Calculated properties

Ge2Si(100) slab in #10, H-passivated thin film, t = 10.3 Å by DFT (LDA) → CBM depth below vacuum 3.5 eV
BeGePAs in #9 by DFT-r2SCAN → a-axis lattice constant 7.484 Å, lattice constant b 7.492 Å, cell length c 6.487 Å